Calculations on Ti4C3 [I4/mmm] with r²SCAN+D3(BJ) yield a volume per atom of 11.3 Å3/atom.

With DFT-PBEsol, we obtain for Nb2RuNi [P4/mmm] a volume per atom of 14.6 Å3/atom.